Computed values

At the PBEsol level, In-site Sb in wurtzite indium(III) nitride (charge state +2) (remark: the host's gap nearly or wholly closes in this functional) shows a harmonic antimony–nitrogen stretch constant for the 4 closest nitrogen atoms of 11.5 eV/Å².